First-principles data

Task: estimate the HISS result for Ta<sub>2</sub>NbMo<sub>13</sub> (P4/mmm, no. 123).
Answer: theoretical bandgap 0.00 eV

Q: What does HISS give for BaInTeO<sub>6</sub> (P312, no. 149)?
A: The theoretical bandgap is 0.00 eV.

Task: estimate the r2SCAN+rVV10 result for CoRuPt2Ni3 (Imm2).
Answer: theoretical bandgap 0.00 eV

Q: What does HSE06 hybrid DFT give for Co<sub>4</sub>Ag<sub>4</sub>Cu<sub>3</sub>Ru (Cm, no. 8)?
A: The theoretical bandgap is 0.00 eV.

Task: estimate the HSE06 hybrid DFT result for Hf<sub>4</sub>AlP (I422, no. 97).
Answer: theoretical bandgap 0.00 eV

Q: What does optB86b-vdW give for the (010) surface of Cd2HgTe3 (Imm2) (13.8 Å film)?
A: The theoretical bandgap is 0.71 eV.

Task: estimate the r2SCAN meta-GGA result for an atomically thin sheet of CoSb<sub>2</sub>O<sub>3</sub>Br<sub>2</sub> (P-1, no. 2) (1 layer) (remark: not the ground state).
Answer: theoretical bandgap 1.82 eV

Task: estimate the HSE06 hybrid DFT result for Sc<sub>4</sub>InGaN<sub>2</sub> (P-6m2, no. 187).
Answer: theoretical bandgap 0.00 eV

Task: estimate the HSE06 hybrid DFT result for Hf<sub>5</sub>NbRu<sub>4</sub>(110) (P4/mmm, no. 123) (9.1 Å film).
Answer: theoretical bandgap 0.00 eV

Task: estimate the HSE12 result for BaSr<sub>4</sub>Ca<sub>8</sub> (C2/m, no. 12).
Answer: theoretical bandgap 0.00 eV

Q: What does HSE06 hybrid DFT give for HfV<sub>3</sub>In<sub>2</sub>C<sub>2</sub>(11-20) (P3m1, no. 156) (7.6 Å film)?
A: The theoretical bandgap is 0.00 eV.

Task: estimate the HISS result for the (110) surface of VWSn (I4/mmm) (4.5 Å film).
Answer: theoretical bandgap 0.00 eV

Task: estimate the HISS result for Sr<sub>2</sub>Ni<sub>4</sub>GeSi(10-10) (P-3m1, no. 164) (7.0 Å film).
Answer: theoretical bandgap 0.00 eV

Task: estimate the HISS+SOC result for V4Ni3 (P6/mmm).
Answer: theoretical bandgap 0.00 eV

Task: estimate the AM05 result for magnesium orthogermanate (Mg<sub>2</sub>GeO<sub>4</sub>) (Fd-3m, no. 227).
Answer: theoretical bandgap 3.32 eV
Measurements on Mg2GeO4 (spinel, Fd-3m) find an optical gap of 5.1 eV (film, spectroscopic ellipsometry).

Task: estimate the HSE03 result for NbV<sub>2</sub>C<sub>2</sub>(11-20) (R-3m, no. 166) (6.0 Å film).
Answer: theoretical bandgap 0.00 eV